Computed values

We ran HSE06 hybrid DFT on a (101)-oriented Co1 Cu1 Sn4 surface (P4/mmm) (film 10.8 angstroms in thickness) (remark: doubtful: the cells may be in different spin or electronic states, so their differences needn't come from the stated change) and found that its work function Φ is 4.41 eV.

When a (010)-oriented As3 Mo1 P1 Ta3 surface (Cm) (film 5.0 angstroms in thickness) is calculated with DFT (PBEsol), the work function Φ is 4.46 eV.

We ran HISS on a (010)-oriented Ag1 Pd4 surface (Immm) (film 7.8 angstroms in thickness) and found that its work function Φ is 5.02 eV.

When a (10-10)-oriented Ag1 Mg3 Y3 Zn2 surface (P-62m) (film 19.4 angstroms in thickness) is calculated with OFR2, the work function Φ is 3.10 eV.

When the (010) surface of Ag2AsS3 (Imm2) (22.8 Å film) is calculated with r²SCAN+D3(BJ)-ATM, the work function Φ is 5.64 eV.

When a (11-20)-oriented Au1 Ni2 Pt1 Sc4 surface (R-3m) (film 11.4 angstroms in thickness) is calculated with DFT (PBEsol), the work function Φ is 3.58 eV.

When a (100)-oriented Ba1 Ga1 Pt1 surface (P4/nmm) (film 11.6 angstroms in thickness) is calculated with DFT (PBEsol), the work function Φ is 2.84 eV.

When a (10-10)-oriented Ga3 Ge1 Pd2 Y3 surface (P-62m) (film 6.4 angstroms in thickness) is calculated with r2SCAN meta-GGA, the work function Φ is 3.24 eV.

When a (11-20)-oriented Cu1 Ni1 Sn2 surface (P-3m1) (film 8.0 angstroms in thickness) is calculated with DFT-LDA, the work function Φ is 4.78 eV.

We ran HSE06 hybrid DFT on the (100) surface of PdAu2Al6 (Immm) (8.5 Å film) and found that its work function Φ is 4.40 eV.

We ran DFT-LDA on a (110)-oriented Ga1 Ni2 Sc3 surface (P4/mmm) (film 6.7 angstroms in thickness) and found that its work function Φ is 3.86 eV.

When the (11-20) surface of Hf4AuZnN2 (P-6m2) (8.0 Å film) is calculated with DFT (PBEsol), the work function Φ is 3.38 eV.

When a (100)-oriented Ag1 Ca2 Pd2 surface (Immm) (film 4.5 angstroms in thickness) is calculated with HSE06 hybrid DFT, the work function Φ is 3.28 eV.

When a (11-20)-oriented Ag1 Pd1 S4 V2 surface (P-3m1) (film 6.2 angstroms in thickness) is calculated with r2SCAN meta-GGA, the work function Φ is 4.75 eV.

When the (101) surface of Ba4AsP (P4/mmm) (4.4 Å film) is calculated with r2SCAN meta-GGA, the work function Φ is 2.08 eV.

When the (110) surface of Hf4MoPd (P4/mmm) (4.7 Å film) is calculated with r2SCAN meta-GGA, the work function Φ is 4.11 eV.

We ran HISS on a (110)-oriented Nb1 Ru2 V1 surface (P4/mmm) (film 4.1 angstroms in thickness) and found that its work function Φ is 4.53 eV.

We ran HSE06 hybrid DFT on a (110)-oriented Ru3 Sc1 Ti2 surface (P4/mmm) (film 8.7 angstroms in thickness) and found that its work function Φ is 4.34 eV.

When a (001)-oriented Ca1 Cu1 P2 surface (Cmcm) (film 12.8 angstroms in thickness) is calculated with r2SCAN meta-GGA (remark: doubtful: the cells may differ in a second way, such as a distortion that only some of them made, so their differences needn't come from the stated change), the work function Φ is 3.96 eV.

We ran BLYP on a (001)-oriented Mo6 V1 W5 surface (Immm) (film 19.9 angstroms in thickness) and found that its work function Φ is 3.85 eV.

We ran r2SCAN meta-GGA on a (100) slab of Ce1 Cu2 Si2 (thickness of about 8 Å, with substitution of the outermost Ce by Y) and found that its work function Φ is 4.26 eV.

We ran MVS on the (100) surface of W3MoC4 (Imm2) (4.3 Å film) and found that its work function Φ is 4.47 eV.

We ran DFT (PBEsol) on a (10-10)-oriented Ba2 Sr7 surface (P-3m1) (film 11.6 angstroms in thickness) and found that its work function Φ is 2.47 eV.

When a (11-20)-oriented Pd2 Si1 Y1 surface (P63/mmc) (film 10.6 angstroms in thickness) is calculated with DFT (PBEsol), the work function Φ is 4.07 eV.